Computed values

Formula	Space group	Functional	Atomic volume [A^3/atom]
orthorhombic AlSbTeZn	Pmn2_1	r2SCAN+rVV10	28.7